bare RuAl (110) substrate, surface Ru atom (bonded to 6 Al and 4 Ru, and to O of the adsorbate; 0.1 Å above the adsorbate-free surface's top heavy atom) beside intact adsorbed SOCl2, coverage 1.00 per nm² | r2SCAN+rVV10 (remark: partly dissociated, with a bond stretched by over 18%; at best metastable, as a reacted form is lower) | minimum Ru–Al bond length: 2.54 Å | largest bond length d(Ru–Al): 2.66 Å | Ru-Ru bond length (min): 2.94 Å | longest Ru–Ru bond length: 3.11 Å | surface–adsorbate Ru–O bond length: 2.09 Å